First-principles data

lithium strontium orthosilicate (space group I-42m), neutral silicon-on-lithium antisite defect (Si_Li), vs. pure elements, 32 atoms/cell / HSE06 (remark: doubtful: it includes the strain energy of another functional's geometry) / formation energy E_f 5.5 eV